Computed values

| Compound | System | Method | Remark | d_min(Ga–O) [Å] | Longest Ga-O bond distance [Å] | Interatomic distance of the Ga-Cl bond (substrate to adsorbate) [Å] |
|---|---|---|---|---|---|---|
| bare amorphous InGaZnO4 | surface Ga atom (bonded to 3 O, and to Cl of the adsorbate; 1.9 Å below the adsorbate-free surface's top heavy atom) beside reacted BCl3 (split into BCl2 (on O and Zn) and Cl (on Ga)), coverage 0.86 per nm² | r2SCAN+rVV10 | one small patch, and a learned potential made the glass; other products may be lower | 1.81 | 1.88 | 2.13 |